Simulation summary

DFT-PBEsol run on BaPbSrCaTe4 (#10) finished: orientationally averaged effective hole mass (harmonic average) = 0.488 m_e, modulus of rigidity (Hill average) = 20.31 GPa, Hill Young's modulus EH = 51.59 GPa, highest Gamma-point phonon wavenumber of the calculated cell = 150.8 cm⁻¹, energy relative to the composition-weighted average of Ba2SrCaTe4 and Pb2SrCaTe4 in their P2/m forms = 22.99 meV atom⁻¹, VRH Poisson's ratio = 0.270
MS0 run on Ca5Bi2O2 (#123) finished: orientationally averaged effective hole mass (harmonic average) = 0.206 m_e
TASK run on MgZn3S2Te2 (#6) (remark: doubtful) finished: orientationally averaged effective hole mass (harmonic average) = 0.456 m_e
BEEF-vdW run on Ba4ZrTa2RuO12 (#166) (remark: doubtful) finished: orientationally averaged effective hole mass (harmonic average) = 8.325 m_e
vdW-DF-cx run on CsRbV2N4 (#216) (remark: doubtful) finished: orientationally averaged effective hole mass (harmonic average) = 0.258 m_e
r2SCAN+D3(BJ) run on PbMn2Br6 (#12), 2D sheet, 2-layer (remark: doubtful) finished: orientationally averaged effective hole mass (harmonic average) = 0.870 m_e
AM05 run on Li3TaO4 (#217) finished: orientationally averaged effective hole mass (harmonic average) = 2.705 m_e
r2SCAN+D3(BJ)-ATM run on GaNbO4 (P2/c) (remark: doubtful) finished: orientationally averaged effective hole mass (harmonic average) = 2.119 m_e
DFT-PBEsol run on GaAl4Sb5 (#119) finished: orientationally averaged effective hole mass (harmonic average) = 0.144 m_e, modulus of rigidity (Hill average) = 29.28 GPa, Hill Young's modulus EH = 74.28 GPa, C11 = 97.90 GPa, C12 = 22.76 GPa
DFT (LDA) run on TaNO (C2/m) finished: orientationally averaged effective hole mass (harmonic average) = 1.036 m_e
revTPSS run on Ag2In2GeO6 (#12) finished: orientationally averaged effective hole mass (harmonic average) = 1.652 m_e
HLE17 run on Y2Sc6AlGaN10 (#5) finished: orientationally averaged effective hole mass (harmonic average) = 0.440 m_e
AM05 run on NaAg2Cl3 (#139) finished: orientationally averaged effective hole mass (harmonic average) = 0.770 m_e
DFT-PBEsol run on CsRb3Au4 (#166) (remark: doubtful: the gap is so narrow that the bands may be inverted) finished: orientationally averaged effective hole mass (harmonic average) = 0.135 m_e
DFT-r2SCAN run on Cs3K2NaP3H3 (#146) (remark: doubtful) finished: orientationally averaged effective hole mass (harmonic average) = 1.890 m_e
DFT-PBEsol run on Mg2SnGeN4 (#7) finished: orientationally averaged effective hole mass (harmonic average) = 0.501 m_e, energy relative to the composition-weighted average of MgGeN2 and MgSnN2 in their Pna21 forms = 5.275 meV atom⁻¹